compound, system, theory, mean bond distance of the stretching bonds [Å]
α-cristobalite SiO₂(101) with a single-silanol density of 4.9 nm⁻², "band of the O-H stretch of weakly hydrogen-bonded OH bonded to Si (the lower in wavenumber of 2 such; one mode per cell) at the reacting site before the step O-SiMe3* + SiCl4 → O-SiCl3* + SiMe3Cl (earlier: SiMe3(NMe2) binds at O-H and loses NMe2 as HNMe2), supercell cross-section 1.6 nm²", rev-vdW-DF2, 0.981